Simulation summary

Cs2HgMnCl6 (Fm-3m) by r²SCAN+U+rVV10 → enthalpy of formation -1.70 eV/atom